DFT results

## Cu2O(100) model of the Cu native oxide, with 5.6 bridging OH sites per nm², reaction [C5H7O2]* + HfCl4 → Cl* + [C5H7O2]HfCl3* at a full inhibitor layer of acetylacetone (enol) (bound by Hacac + OH* → C5H7O2* + H2O; 2.8 per nm²), less one molecule per cell,, cell footprint 1.43 nm², gas pressure set to 10 Pa
transition-state theory on HSE06-D3(BJ)//r2SCAN+rVV10 results
remark: not checked against measurements; from a constrained structure, not a true saddle; in the adsorbed product the ligand only bridges to the surface; no saddle was found; the product can fall back, so it assumes a further step that takes 1 s; with estimated vibrations
log10 of the net rate per site in s⁻¹ at 150 °C, ignoring competing reactions: -6.9
log10 of the net rate per site in s⁻¹ at 250 °C, ignoring competing reactions: -5.6
log10 of the net rate per site in s⁻¹ at 350 °C, ignoring competing reactions: -4.7

## W(110) (clean surface), H2O adsorbed on a full inhibitor layer of trimethylamine (bound by NMe3 → C3H8N* + ½ H2; 3.4 per nm²), cell footprint 1.48 nm²
rev-vdW-DF2//r2SCAN+rVV10 results
remark: r2SCAN+rVV10 missed its lab check on layers' densities and losses
ΔE_ads for the molecularly adsorbed state (negative = stable): -0.23 eV

## amorphous HfO2 with 6.7 OH per nm², reaction HfCl4 → HfCl3* + Cl* at a full inhibitor layer of phenylphosphonic acid (bound by PhPO3H2 + OH* → PC6H5O3* + H* + H2O; 3.3 per nm²), less one molecule per cell,, 1.19 nm² cell, gas at 10 Pa
transition-state theory on r2SCAN+rVV10 results
remark: not checked against measurements; one patch of a glass that a learned potential made; with estimated vibrations
log10(A / s⁻¹) for the reaction from the adsorbed state at 250 °C: 12.2
log10(k/s⁻¹) from the adsorbed state at 250 °C: 2.5

## amorphous Si3N4 with 4.3 NH2 and 4.3 NH per nm², HfCl4 adsorbed on a full inhibitor layer of phenol (bound by phenol → C6H5O* + H*; 1.7 per nm²), less one molecule per cell,, 1.16 nm² cell
r2SCAN+rVV10 results
remark: one patch of a glass that a learned potential made; the slab has a lower form
shortest distance from the molecule's Cl to the surface's H: 2.15 Å
shortest distance from the molecule's Hf to the surface's N: 2.32 Å
height of the precursor Hf atom above the topmost heavy atom of the undisturbed layer: -2.3 Å
net molecular charge in the adsorbed state (Bader partitioning): -0.15 e